Simulation summary

With transition-state theory on rev-vdW-DF2//r²SCAN+rVV10, we obtain for tricarbonyl(trimethylenemethane)ruthenium adsorbed on a full inhibitor layer of aniline (bound by aniline → C6H6N* + H*; 1.4 per nm²) on a-SiO2 in the dried state (surface concentration of free OH: 1.4/nm²) with Si sites that are strained and exposed (surface cell area 1.45 nm², p = 10 Pa) (remark: not checked against measurements; one patch of a glass that a learned potential made; the slab has a lower form; with estimated vibrations) a log10 of the equilibrium fractional coverage by the intact molecule, ignoring reactions (250 °C) of -8.6. Calculations on (cyclopentadienyl)tris(dimethylamido)hafnium adsorbed on a full inhibitor layer of butanal (bound by butanal → C4H7O* + ½ H2; 3.8 per nm²) on bare Ru(0001) (1.57 nm² cell, gas at 10 Pa) with transition-state theory on r²SCAN+rVV10 (remark: not checked against measurements; with estimated vibrations) yield a log10 of the equilibrium fractional coverage by the intact molecule, ignoring reactions (250 °C) of -8.7.